Formula  Space group  Theory  Result
ZrTiMn2  #123  r²SCAN  maximum ρλ over the transport axes 8.51 ×10⁻¹⁶ Ω m²; spin polarization of the current 19 %
Ti5Al2C2N  #166  r²SCAN  maximum ρλ over the transport axes 46.0 ×10⁻¹⁶ Ω m²
BaSrPt  P3m1  r2SCAN+rVV10  maximum ρλ over the transport axes 44.4 ×10⁻¹⁶ Ω m²
Ni4Ge3Te  #25  r²SCAN  maximum ρλ over the transport axes 12.6 ×10⁻¹⁶ Ω m²
Hf2FeCo2IrAl2  #115  r²SCAN  maximum ρλ over the transport axes 25.8 ×10⁻¹⁶ Ω m²
Ba2Au3In4Sn  #115  r²SCAN  maximum ρλ over the transport axes 36.3 ×10⁻¹⁶ Ω m²
BaAg2Ga3  Cmcm  r²SCAN  maximum ρλ over the transport axes 59.8 ×10⁻¹⁶ Ω m²
HfTiFe  #74  r²SCAN  maximum ρλ over the transport axes 32.1 ×10⁻¹⁶ Ω m²; spin polarization of the current 18 %
Pt4Cu3Sb  #139  r²SCAN  maximum ρλ over the transport axes 12.9 ×10⁻¹⁶ Ω m²
Sc3Pd4Sn  P4/mmm  r²SCAN  maximum ρλ over the transport axes 16.2 ×10⁻¹⁶ Ω m²
Sc4Cu2In5  #10  r²SCAN  maximum ρλ over the transport axes 31.7 ×10⁻¹⁶ Ω m²
SrNi2SnSb  #129  r²SCAN  maximum ρλ over the transport axes 17.4 ×10⁻¹⁶ Ω m²
Ca2La3Pt2  C2/m  r²SCAN  maximum ρλ over the transport axes 48.0 ×10⁻¹⁶ Ω m²
Ti2Mn2IrPtAl2  #115  r²SCAN  maximum ρλ over the transport axes 35.6 ×10⁻¹⁶ Ω m²
Hf2V3Pt  #166  r²SCAN  maximum ρλ over the transport axes 21.1 ×10⁻¹⁶ Ω m²
Ca2Zn3Ga  Fmmm  r²SCAN  maximum ρλ over the transport axes 16.5 ×10⁻¹⁶ Ω m²
V3Ni4P4  #6  r²SCAN  maximum ρλ over the transport axes 72.0 ×10⁻¹⁶ Ω m²; spin polarization of the current 21 %
La2ZnO2  #139  r²SCAN  maximum ρλ over the transport axes 76.2 ×10⁻¹⁶ Ω m²
Zn2InGa6  P4/mmm  r²SCAN  maximum ρλ over the transport axes 9.29 ×10⁻¹⁶ Ω m²
Ta3V2Ru  P4/mmm  r²SCAN  maximum ρλ over the transport axes 16.5 ×10⁻¹⁶ Ω m²
CaYPd5P2  #123  r²SCAN  maximum ρλ over the transport axes 51.5 ×10⁻¹⁶ Ω m²
Y8Ge3Se3S  R-3m  r2SCAN+rVV10  maximum ρλ over the transport axes 39.9 ×10⁻¹⁶ Ω m²
ZrTiAu2Ge4  #99  r²SCAN  maximum ρλ over the transport axes 18.7 ×10⁻¹⁶ Ω m²
BaCaAu2In  I-4m2  r²SCAN  maximum ρλ over the transport axes 26.5 ×10⁻¹⁶ Ω m²
Y4InS2  #63  r2SCAN+rVV10  maximum ρλ over the transport axes 51.4 ×10⁻¹⁶ Ω m²
BaSrGa2Ge2  #194  r²SCAN  maximum ρλ over the transport axes 26.3 ×10⁻¹⁶ Ω m²
V5CrGe2  #115  r²SCAN  maximum ρλ over the transport axes 18.6 ×10⁻¹⁶ Ω m²
Sr2RhSn2  #12  r²SCAN  maximum ρλ over the transport axes 69.7 ×10⁻¹⁶ Ω m²
CoPt3  #123  r²SCAN  maximum ρλ over the transport axes 9.66 ×10⁻¹⁶ Ω m²; spin polarization of the current 14 %
NiSc2N2  #139  r²SCAN  maximum ρλ over the transport axes 74.6 ×10⁻¹⁶ Ω m²
SrAgIn  #62  r²SCAN  maximum ρλ over the transport axes 38.5 ×10⁻¹⁶ Ω m²
Y2PtCu3  #25  r²SCAN  maximum ρλ over the transport axes 16.4 ×10⁻¹⁶ Ω m²